At the r2SCAN+rVV10 level, coherently strained Ir on W(110) shows a lower principal misfit strain (positive if stretched) (against its own fcc (111)) of -4.8 %, a higher principal misfit strain (positive if stretched) (against its own fcc (111)) of 16.6 % and a biaxial misfit strain relative to bcc (110) at equal atomic volume (tensile positive) of 3.9 %. According to r2SCAN+rVV10, pseudomorphic Mo on Au(111) has an ε2 (ε1 ≥ ε2, tensile positive), principal misfit strain vs its own bcc (110) of -7.8 %, a higher principal coherency strain in the film, against its own bcc (110) (positive if tensile) of 13.0 % and a biaxial misfit strain relative to fcc (111) at equal atomic volume (tensile positive) of 3.5 %.